1. α-cristobalite SiO2(101) with 4.9 single silanols per nm², band of the Si-O stretch of OH bonded to Hf and Si (one mode per cell) at the reacting site after the step O-Hf(OMe)3* + H2O → O-Hf(OH)(OMe)2* + MeOH (earlier: Hf(OMe)4 monomer binds at O-H and loses OMe as MeOH), 1.6 nm² cell: rev-vdW-DF2 (remark: such values missed their lab check in r2SCAN+rVV10; the product may have lower forms) harmonic frequency ω 823 cm^-1